Computed values

RPBE ΔSCF on r²SCAN+rVV10 geometries run on bare TiN (100) substrate, surface Ti atom (bonded to 5 N, and to O of the adsorbate; 0.5 Å above the adsorbate-free surface's top heavy atom; one of 3 alike) beside reacted O3 (split into 3 × O (on Ti)), coverage 0.86 × 10¹⁴ cm⁻² (remark: its lab check passed, but had no case like this; other products may be lower) finished: core-level Ti 2p3/2 binding-energy shift (relative to the substrate's own line) = 0.06 eV